First-principles data

## LiY3SiSe6S (space group P2_1)
DFT-HSE06 results
calculated VBM–CBM gap: 2.9 eV

## CaSiC (space group Cmcm)
r²SCAN+rVV10 results
magnetic moment: 0.0 μB per atom